{"formula": "C6H18Cl4P2Si", "sg": "P2_1/c", "case": "at 0.5 gigapascals", "xc": "r2SCAN+rVV10", "remark": "doubtful", "hole mass (harmonic mean over directions) [m_e]": 3.681}
{"formula": "SnCd2Ag4GeS8", "sg": "Pm", "case": "at 3 gigapascals", "xc": "SCAN", "hole mass (harmonic mean over directions) [m_e]": 0.444}
{"formula": "Bi2CuF8", "sg": "C2/m", "xc": "DFT (r2SCAN)", "remark": "doubtful", "hole mass (harmonic mean over directions) [m_e]": 5.622}
{"formula": "CdS", "sg": "P3m1", "case": "with the lattice vectors of HgS", "xc": "DFT (PBEsol)", "hole mass (harmonic mean over directions) [m_e]": 0.313, "measured": "unstrained CdS (P63mc): hole mass = 0.8 m_e (density-of-states)"}
{"formula": "Sn2CdPb5S8", "sg": "Cm", "xc": "DFT (r2SCAN)", "hole mass (harmonic mean over directions) [m_e]": 0.334}
{"formula": "Hf2CaBa3O8", "sg": "P-3m1", "xc": "TPSS", "remark": "doubtful", "hole mass (harmonic mean over directions) [m_e]": 1.731}
{"formula": "Na3SbO4", "sg": "P-43n", "xc": "DFT-LDA", "hole mass (harmonic mean over directions) [m_e]": 3.094}
{"formula": "C2H7N3S2", "sg": "P-1", "xc": "HSE06+D3(BJ)", "remark": "doubtful", "hole mass (harmonic mean over directions) [m_e]": 4.112}
{"formula": "SnPbS2", "sg": "P-1", "xc": "DFT-LDA", "hole mass (harmonic mean over directions) [m_e]": 0.203}
{"formula": "15R-ZnS", "sg": "R3m", "case": "+4.5% equibiaxial strain in (0001)", "xc": "DFT (r2SCAN)", "hole mass (harmonic mean over directions) [m_e]": 0.449, "energy relative to the unstrained cell [meV/atom]": 36.49, "mean in-plane stress, positive in tension [GPa]": 6.284, "measured": "unstrained ZnS (phase not stated): hole mass = 0.58 m_e (300 K, zincblende and wurtzite not distinguished)"}
{"formula": "CrLi2NaF6", "sg": "R-3", "xc": "hybrid DFT (HSE06)", "remark": "doubtful", "hole mass (harmonic mean over directions) [m_e]": 7.963}
{"formula": "C14H12Cl6Si2", "sg": "P-1", "case": "at 0.5 gigapascals", "xc": "rVV10", "remark": "doubtful", "hole mass (harmonic mean over directions) [m_e]": 5.612}
{"formula": "GaAlSSe2", "sg": "P1", "xc": "DFT (PBEsol)", "hole mass (harmonic mean over directions) [m_e]": 0.418, "energy relative to the Pmm2 order [meV/atom]": 1.004}
{"formula": "Al2Ga5Sb7", "sg": "I-4m2", "case": "uniaxial strain ∥ [001]: -1.2%", "xc": "DFT (r2SCAN)", "hole mass (harmonic mean over directions) [m_e]": 0.105, "energy relative to the unstrained cell [meV/atom]": 0.841, "uniaxial stress, positive in tension [GPa]": -0.740}
{"formula": "C4H6", "sg": "C2/m", "case": "-2.25% equibiaxial strain in (001)", "xc": "SCC-DFTB+LJ (tight binding)", "hole mass (harmonic mean over directions) [m_e]": 1.927}
{"formula": "C9H6FNO3Se", "sg": "P-1", "case": "with the lattice vectors of C9H6FNO3S", "xc": "r2SCAN+D3(BJ)-ATM", "hole mass (harmonic mean over directions) [m_e]": 3.512}